First-principles data

Formula; Functional; d(Al_ads–Mo_surf), shortest [Å]; d(Br_ads–Mo_surf), shortest [Å]; d(C_ads–Mo_surf), shortest [Å]; Longest Al-Br bond length in the adsorbate [Å]; r(Al–C) within the adsorbate [Å]; Longest C-H bond length in the adsorbate [Å]
Al(CH3)Br2 adsorbed on Mo(111); rev-vdW-DF2; 2.67; 2.59; 2.27; 2.60; 2.18; 1.11